At the RPBE ΔSCF on r2SCAN+rVV10 geometries level, an O atom (bonded to C, and to Ru of the surface; one of 2 alike) of intact adsorbed RuCpEt(CO)2 on Ru(0001), with a quarter layer of O in hcp hollows (2×2) (coverage 0.99 per nm²) (remark: not checked against measurements; at best metastable, as a reacted form is lower) shows a core-level O 1s binding-energy shift (relative to O bonded to C in gaseous RuCpEt(CO)2, after adding the adsorbate-free surface's work function) of -2.48 eV.
According to transition-state theory on rev-vdW-DF2//r2SCAN+rVV10, the reaction O-H* + HfCp2Me2 → O-Hf(C5H5)2Me* + CH4 (HfCp2Me2 = bis(cyclopentadienyl)dimethylhafnium) at a full inhibitor layer of (dimethylamino)trimethylsilane (bound by SiMe3(NMe2) + H* → SiC3H9* + C2H7N; 2.8 per nm²), less one molecule per cell, on amorphous SiO2 with 4.1 OH per nm² (1.45 nm² cell, gas at 10 Pa) (remark: not checked against measurements; one patch of a glass that a learned potential made; the slab has a lower form; with estimated vibrations) has an Arrhenius activation energy Ea with the adsorbed state as initial state, T = 250 °C of 1.03 eV, a log10 k_fwd (k_fwd in s⁻¹, adsorbed reactant) at 250 °C of 1.6, a log10(k_−1/s⁻¹) for the reverse step at 250 °C of -7.9 and a log10 γ (γ = reaction probability per collision) at 250 °C of -10.5.
At the rev-vdW-DF2 level, NH* on Mo(110) at a NH precoverage of 7.1 nm⁻² (simulation cell of 1.12 nm² in the surface plane) (remark: this method missed its lab check on clean surfaces; the layer rearranges into a higher form than its reference, and a lower one may exist; the layer has a lower arrangement that the search missed; the search may have missed a lower arrangement of the layer) shows a ΔE_form (ref. NH3(g) and H2(g)) of -1.02 eV and an adsorption energy relative to that on the clean surface (positive = destabilized) of 0.43 eV.
According to r2SCAN, a Zn atom (bonded to 4 O; 3.22 Å from the defect) at an O vacancy holding one H (charge +1; as H on metal; the missing O was bonded to 3 In and 1 Ga; nearest metals In at 2.0 Å, In at 2.2 Å, In at 2.3 Å, Ga at 2.8 Å and Zn at 3.2 Å) in amorphous In-Ga-Zn oxide (In:Ga:Zn = 3:1:2) (remark: not checked against measurements; a learned potential made the glass; without the cell's charged background, about 0.2 eV higher per unit of positive charge; with the core hole its sign may differ) has an initial-state ΔBE(Zn 1s) vs. the Zn mean in the defect-free film of -0.09 eV and an initial-state Zn 1s core-level binding energy shift relative to the same atom in the defect-free structure of -0.01 eV.